First-principles data

HSE06 predicts that NiO (nickel monoxide) [R3̄m, #166] (-3% uniaxial strain along [1-100]) has a maximum phonon frequency at Γ (simulation cell) of 564.2 cm^-1, a largest atomic spin magnetic moment of 1.696 Bohr magnetons, a strain energy per atom of 6.927 meV/atom and an applied uniaxial stress (σ > 0 for tension) of -8.003 GPa. In the lab, unstrained NiO (rhombohedral, R-3m) shows an ordered moment of 2 μB (for Ni, neutron diffraction).